Calculations on a surface Ru atom (bonded to 6 Al and 4 Ru, and to N of the adsorbate; 0.2 Å above the adsorbate-free surface's top heavy atom) beside intact adsorbed N2O on bare RuAl(110) (coverage 1.00 per nm²) with PBEsol ΔSCF on r²SCAN+rVV10 geometries (remark: its lab check passed, but had no case like this; at best metastable, as a reacted form is lower) yield a Ru 3d5/2 relative binding energy (substrate line set to zero) of 0.72 eV.